At the r2SCAN level, Rb3Ta(O2)4 (space group I-42m) shows a bulk modulus of 34 GPa.